r²SCAN run on Ba2Cu3AlGe4 in No. 115 finished: N(EF) = 0.39 per eV per atom
r²SCAN run on Ca6Mg3Al in No. 11 finished: N(EF) = 0.74 per eV per atom
r²SCAN run on Ca3Co2Sn7 in No. 65 finished: N(EF) = 0.60 per eV per atom
r²SCAN run on Zr2AuAl in No. 139 finished: N(EF) = 0.90 per eV per atom
r²SCAN run on Sc3RuC4 in No. 71 finished: N(EF) = 0.32 per eV per atom
r²SCAN run on Sc2CuAuC in No. 123 finished: N(EF) = 0.51 per eV per atom
r2SCAN+rVV10 run on Ta2PtS5 in No. 63 finished: N(EF) = 0.10 per eV per atom
r²SCAN run on Ti2CrAg in No. 123 finished: N(EF) = 0.62 per eV per atom
r²SCAN run on Y3Mg3Rh2Al in No. 189 finished: N(EF) = 0.60 per eV per atom
r²SCAN run on ZrMnIn5 in No. 123 finished: N(EF) = 0.32 per eV per atom
r²SCAN run on Ta3W6Mo in P21/m finished: N(EF) = 0.39 per eV per atom
r²SCAN run on Mg3ZrNi8 in No. 156 finished: N(EF) = 0.72 per eV per atom
r²SCAN run on LaFeP2 in P4/nmm finished: N(EF) = 0.45 per eV per atom
r2SCAN+rVV10 run on Y8GeSb4Se3 in No. 166 finished: N(EF) = 0.24 per eV per atom
r²SCAN run on LaTiN2 in P4/nmm finished: N(EF) = 0.33 per eV per atom
r²SCAN run on ordered MnCoGe0.5Si0.5 in No. 26 finished: N(EF) = 0.15 per eV per atom
r2SCAN+U run on Ce4Pu3O12 in No. 2 finished: N(EF) = 1.20 per eV per atom
r²SCAN run on MoNi5 in P-62m finished: N(EF) = 1.09 per eV per atom
r²SCAN run on Mg6IrCu5 in No. 65 finished: N(EF) = 0.34 per eV per atom
r²SCAN run on Ba8Sr6Ni in R-3 finished: N(EF) = 0.84 per eV per atom
r²SCAN run on SrCu4Al4 in No. 87 finished: N(EF) = 0.18 per eV per atom
r²SCAN run on Ag6ZnAl in No. 187 finished: N(EF) = 0.29 per eV per atom
r²SCAN run on ZrRhPdPt in No. 47 finished: N(EF) = 0.82 per eV per atom
r2SCAN+rVV10 run on Mn2TaSe6 in No. 12 finished: N(EF) = 0.35 per eV per atom
r²SCAN run on Sr2LaZn9 in No. 166 finished: N(EF) = 0.47 per eV per atom
r²SCAN run on CrFeP2 in No. 26 finished: N(EF) = 0.14 per eV per atom
r²SCAN run on Sc4NiC2Bi in No. 187 finished: N(EF) = 0.35 per eV per atom
r²SCAN run on ZrReSi in No. 189 finished: N(EF) = 0.24 per eV per atom
r²SCAN run on TbAl2Ge2 in No. 164 finished: N(EF) = 0.29 per eV per atom
r²SCAN run on Ca2PtSn3 in No. 69 finished: N(EF) = 0.36 per eV per atom
r2SCAN+rVV10 run on Sr2RhPd3Bi4 in No. 115 finished: N(EF) = 0.57 per eV per atom
r²SCAN run on CsNiPu2S4 in No. 63 finished: N(EF) = 0.34 per eV per atom